First-principles data

crystal; system; method; remark; fraction of sites with stable charge state +2 [%]
an O vacancy in amorphous In2O3 (in cells of 150 atoms); 16 sampled sites that can trap electrons, Fermi level at the conduction band minimum; r²SCAN; "a learned potential made the glass; not checked against measurements"; 100